(110)-oriented rock-salt PbTe surface, 4.6 Å film by GGA-PBE → VBM depth below vacuum 4.49 eV [measured: PbTe (Fm-3m): ionisation energy = 5 eV (photoemission threshold)]